Calculated properties

orthorhombic SeZn in Pmmn, orthorhombic by HSE06 hybrid DFT => calculated smallest direct gap 2.314 eV [experiment: SeZn (F-43m): band gap 2.8 eV (0 K)]
tetragonal Ru3Ti5 (110) in P4/mmm, tetragonal, 4.3-Å-thick slab by r2SCAN meta-GGA => density of states within about 0.2 eV of the Fermi level 1.222 states/eV per atom
monoclinic Al2AsIn4Sb5 in C2, monoclinic by r2SCAN meta-GGA => mean electron effective mass 0.04 electron masses
orthorhombic As2Ga3P (110) in C222_1, orthorhombic, 15.9-Å-thick slab by r2SCAN meta-GGA => electron affinity 4.0 eV
KLaGeS4 in P21, neutral La vacancy, 28-atom cell by r2SCAN meta-GGA => mean outward shift of the defect site's first shell of neighbours -0.027 Å, largest shift of a host atom 1.612 Å
CaRbSb, slab cut parallel to the (100) plane, t ≈ 11 Å, outermost Ca atoms replaced with Sr by GGA-PBEsol => ionization potential 3.0 eV
tetragonal CaHfO8V2 in I-4m2, tetragonal by r2SCAN meta-GGA => formation energy -3.1 eV per atom
tetragonal N3NbTiZr in I4mm, tetragonal, neutral Nb antisite on the Zr site, supercell size: 30 atoms, reference: pure elements by r2SCAN+rVV10 (remark: doubtful: it includes the strain energy of another functional's geometry) => formation energy 1.6 eV
orthorhombic Si3Ti2 in Fmmm, orthorhombic, Sb on the Si site (site 1 of 2), on 1 of 18 sublattice sites by GGA-PBEsol => density of states within about 0.4 eV of the Fermi level 0.387 states/eV per atom
brownmillerite Al2Ca2O5 by r2SCAN meta-GGA => volume 11 Å³ per atom
orthorhombic Au8Hf5Sc in Amm2, orthorhombic by r2SCAN meta-GGA => energy of mixing from Sc3Au4 and Hf3Au4 in the I4/mmm structure 29.00 meV/atom
tetragonal CaSi4Sr in I-4m2, tetragonal, Mg on the Ca site, on 1 of 5 sublattice sites by HSE06 hybrid DFT => density of states within about 0.4 eV of the Fermi level 0.248 states/eV per atom
triclinic Ag2AsO6V in P-1, triclinic, Pb on the Ag site (3-fold site), on 1 of 8 sublattice sites by DFT-LDA => net spin moment of the cell 0.973 μB, largest spin moment on one atom 0.247 μB
Co5Ta4, slab cut parallel to the (100) plane, parent-cubic {110} orientation, with a thickness of about 12 Å by rev-vdW-DF2 => density of states within about 0.2 eV of the Fermi level 0.989 states/eV per atom
cubic In4LaRh3 in Im-3m, cubic by GGA-PBEsol => volume 19 Å³ per atom
rhombohedral Au2Mg4Sn in R-3m, rhombohedral by r2SCAN meta-GGA => density of states within about 0.4 eV of the Fermi level 0.308 states/eV per atom
orthorhombic NbO4Ti (100) in Pmma, orthorhombic, 3.9-Å-thick slab by HSE06 hybrid DFT => ionization potential 4.0 eV
rhombohedral Ga4PSb3 in R3m, rhombohedral, Sn on the Ga site (site 1 of 4), on 1 of 16 sublattice sites by PBEsol+D3(BJ) => density of states within about 0.4 eV of the Fermi level 0.147 states/eV per atom
tetragonal Ga3LaNi in I-4m2, tetragonal by TM => density of states within about 0.2 eV of the Fermi level 0.510 states/eV per atom
orthorhombic CoH3Lu in Cmcm, orthorhombic by GGA-PBEsol => density of states within about 0.2 eV of the Fermi level 0.224 states/eV per atom, shear modulus (Hill average) 72.36 GPa, Young's modulus (Hill average) 182.2 GPa, Poisson's ratio (Hill average) 0.259, longitudinal speed of sound in a polycrystal 4.834 km/s, transverse speed of sound in a polycrystal 2.756 km/s
monoclinic CrF8Sc2 in C2/m, monoclinic by GGA-PBEsol => net magnetic moment 0.4 μB per atom
D019 WCo3 in P63/mmc by r2SCAN meta-GGA => lattice constant a 5.055 Å, lattice constant c 4.113 Å, density 13.16 g/cm³, mean distance to the nearest neighbour 2.482 Å, mean distance from Co to its 12 nearest neighbours 2.521 Å [experiment: a = 5.12, c = 4.12 Å (DO19)]
tetragonal Ca2InIr2 (100) in P4/mbm, tetragonal, 6.9-Å-thick slab by PET-OMAD-S (machine-learned potential) => surface energy 1.1 J/m²
tetragonal O6TiZr2 (100) in P4_2/mnm, tetragonal, 9.5-Å-thick slab by HSE06 hybrid DFT => ionization potential 8.6 eV